Computed values

Within BLYP, orthorhombic RuCuAl (#69) is found to have a volume of 14.5 Å³/atom.
Within CHGNet 0.3.0 (machine-learned potential), Au2CrO2 (P-3m1) (+1% biaxial strain in the (0001) plane) is found to have a volume of 14.0 Å³/atom.
orthorhombic VPd (#51) (uniaxial strain ε = +0.75% along [100]) was studied in r²SCAN, where its volume equals 13.9 Å³/atom.
Within r2SCAN+SOC, HfCuSi2 (P4/nmm) is found to have a volume of 15.0 Å³/atom.
monoclinic Sr6Ag3Al2Sn (#5) was studied in HSE06 (remark: doubtful: it relaxed to a cell whose proportions differ from the given one's by over 8%), where its volume equals 33.6 Å³/atom.
Within LDA, orthorhombic Ga4PAsSb2 (#38) is found to have a volume of 24.2 Å³/atom.
tetragonal Sc4SbS4 (#87) was studied in HISS+SOC, where its volume equals 21.1 Å³/atom.
Within r2SCAN+rVV10, Ga5P2Sb3 (R3m) is found to have a volume of 25.0 Å³/atom.